DFT results

Formula	Symmetry	Method	Remark	Result
HgSiF6	R-3	SCAN+rVV10	-	hole eff. mass (directional harmonic avg.) 2.630 m0
Pb2SnSTe2	P3m1	LDA	doubtful: the gap is so narrow that the bands may be inverted	hole eff. mass (directional harmonic avg.) 0.081 m0
ordered Mg0.4Cd0.2Zn0.4Te	No. 160	r²SCAN	-	hole eff. mass (directional harmonic avg.) 0.372 m0
BaSr2ZrSn2O9	No. 156	GGA-PBEsol	doubtful	hole eff. mass (directional harmonic avg.) 1.140 m0
Sr2MgO2ClBr	No. 107	GGA-PBEsol	-	hole eff. mass (directional harmonic avg.) 1.626 m0; arithmetic mean of the Voigt and Reuss shear moduli 34.66 GPa; E_VRH 84.06 GPa; C11 133.1 GPa; C12 60.73 GPa
CaCd2C3N6	No. 12	GGA-PBEsol	doubtful: it relaxed to a cell whose proportions differ from the given one's by over 8%	hole eff. mass (directional harmonic avg.) 1.349 m0; arithmetic mean of the Voigt and Reuss shear moduli 22.00 GPa; E_VRH 60.97 GPa; highest Gamma-point phonon wavenumber of the calculated cell 2060 cm-1; excess enthalpy over a mechanical mixture of R-3m CdCN2 and R-3m CaCN2 -0.689 meV per atom; Poisson's ratio (Voigt–Reuss–Hill average) 0.386
SrCO3	No. 44	rSCAN	doubtful	hole eff. mass (directional harmonic avg.) 3.665 m0
ScAuF4	No. 123	MS-PBEl	doubtful	hole eff. mass (directional harmonic avg.) 2.483 m0
GeSSe	No. 14	BEEF-vdW	doubtful	hole eff. mass (directional harmonic avg.) 2.154 m0
ordered MgAl1.5In0.5O4	No. 8	GGA-PBEsol	doubtful	hole eff. mass (directional harmonic avg.) 1.808 m0
Sr2BiSbO6	No. 148	r²SCAN	-	hole eff. mass (directional harmonic avg.) 1.059 m0
AgZn2AlSO3	No. 8	r2SCAN+D4	-	hole eff. mass (directional harmonic avg.) 2.436 m0; highest Gamma-point phonon wavenumber of the calculated cell 735.9 cm-1; excess enthalpy over a mechanical mixture of I-42m AgZn2AlS4 and I-42m AgZn2AlO4 32.05 meV per atom
BePbZnCdS4	No. 82	WC	-	hole eff. mass (directional harmonic avg.) 0.513 m0
MgCd2STe2	No. 156	r²SCAN	-	hole eff. mass (directional harmonic avg.) 0.295 m0; arithmetic mean of the Voigt and Reuss shear moduli 15.26 GPa; E_VRH 40.97 GPa; C11 67.45 GPa; C12 32.15 GPa
Pb3HgTe4	Pm	r²SCAN	-	hole eff. mass (directional harmonic avg.) 0.336 m0
HgAlSeBr	No. 8	mTASK	-	hole eff. mass (directional harmonic avg.) 1.307 m0